## single ruthenium adatom on Ta(110) whose surface layer is a quarter Ge
r2SCAN+rVV10 results
remark: the clean slab's structure differs between functionals; the added element's arrangement is assumed
energy change on exchange with a surface atom: -0.694 eV

## a single Co adatom on one layer of pseudomorphic Pd on Cu(100)
r2SCAN+rVV10 results
remark: the adatom is partly embedded, or the surface buckles under it; probably depends on the cell's size; the added element's arrangement is assumed
energy change on exchange with a surface atom: -0.147 eV